First-principles data

According to DFT (PBE), ordered In0.5Al0.5Bi (11-20) (R-3m) (8.5 Å thin film) has a mean distance to the nearest neighbour of 2.963 Å, a distance between the film's outermost nuclei of 7.289 Å and a shortest distance between two atoms of 2.886 Å.
According to DFT (PBEsol), ordered Hf0.5Zr0.5O2 (010) (Pmmn) (8.9 Å thin film) has an ionization potential of 5.13 eV.
According to PET-OMAD-S (machine-learned potential), a neutral Ti vacancy in Ti2NbTa2C5 (C2/m) (30-atom cell, from the pure elements) has a defect formation energy of 6.25 eV.
According to rVV10, a 2D slab of molysite (ferric chloride) (1-layer) (remark: not the ground state) has a largest spin moment on one atom of 3.819 μB.